Computed values

According to PBEsol+D3(BJ), SrLiAs (P63/mmc, #194) has a heat of formation of -1.09 eV/atom.
At the DFT (LDA) level, AuInPd2 (P4mm) (remark: doubtful: it includes the strain energy of another functional's geometry) shows a heat of formation of -0.27 eV/atom.
At the LAK level, CdCuTeF (P4/nmm, #129) shows a heat of formation of -1.03 eV/atom.
According to DFT-HSE06, TlGaF4 (P4/mmm) has a heat of formation of -2.50 eV/atom.
At the DFT-r2SCAN level, AgBGeO4 (I-4, #82) shows a heat of formation of -1.70 eV/atom.
At the r2SCAN+D3(BJ) level, Pb2ZnI6 (P-31m, #162) shows a heat of formation of -0.91 eV/atom.
At the MACE-MPA-0 (machine-learned potential) level, CsRbK2BeAs2 (R3m, #160) shows a heat of formation of -0.40 eV/atom.
According to r2SCAN+D3(BJ), Te4As3PSe2 (Cm) has a heat of formation of 0.00 eV/atom.
At the DFT-r2SCAN level, Cs3RbPd2Se4 (C2) shows a heat of formation of -1.06 eV/atom.
According to DFT-HSE06, YPd2Ga (Fm-3m, #225) has a heat of formation of -0.97 eV/atom.
According to DFT-r2SCAN, Sc4Pt4Bi3Sb (P-43m) has a heat of formation of -1.13 eV/atom.
According to DFT-r2SCAN, FeCo2NiN (P4/mmm, #123) has a heat of formation of -0.02 eV/atom.
At the r2SCAN+SOC level, ZrTaIr2 (Pm, #6) shows a heat of formation of -0.79 eV/atom.
According to DFT-PBEsol, Pt2AsP3 (P21, #4) has a heat of formation of -0.71 eV/atom.
At the TPSS level, Be5Zn (F-43m, #216) shows a heat of formation of 0.07 eV/atom.
According to RPA@r2SCAN, LaPdSb (F-43m, #216) has a heat of formation of -1.20 eV/atom.